Simulation summary

## monoclinic hafnia (P2₁/c), pair made of tungsten on the hafnium site and magnesium on the hafnium site, charge -1, spin 1/2, about C1 symmetry, nucleus: O with 1 W at 1.93 Å and 2 Hf at 2.13 to 2.17 Å, 1.93 Å from the atom with the most spin
HSE06 hybrid DFT results
principal ¹⁷O hyperfine value (smallest in size): 6.52 MHz
principal ¹⁷O hyperfine value (middle in size): -7.73 MHz
principal ¹⁷O hyperfine value (largest in size): 10.8 MHz
core-polarization part of the isotropic ¹⁷O hyperfine coupling: 1.03 MHz

## monoclinic ZrO2 (P21/c), Si on Zr's site next to a vacancy of O, charge -1, spin 1/2, on the O site with 3 Zr at a mean 2.09 Å, about C1 symmetry, nucleus: O with 1 Si at 1.69 Å and 2 Zr at 2.10 to 2.22 Å, 1.69 Å from the atom with the most spin
HSE06 hybrid DFT results
principal ¹⁷O hyperfine value (smallest in size): -20.4 MHz
principal ¹⁷O hyperfine value (middle in size): -21.9 MHz
principal ¹⁷O hyperfine value (largest in size): -39.5 MHz
core-polarization part of the isotropic ¹⁷O hyperfine coupling: 3.80 MHz

## sapphire (aluminum oxide), pair made of nitrogen on the oxygen site and fluorine on the oxygen site, charge -1, spin 1/2, about C1 symmetry, nucleus: O with 4 Al at 1.82 to 2.01 Å, 3.46 Å from the atom with the most spin
HSE06 hybrid DFT results
remark: this charge is never the stable one
principal ¹⁷O hyperfine value (smallest in size): -21.0 MHz
principal ¹⁷O hyperfine value (middle in size): -21.1 MHz
principal ¹⁷O hyperfine value (largest in size): -24.6 MHz
core-polarization part of the isotropic ¹⁷O hyperfine coupling: 0.30 MHz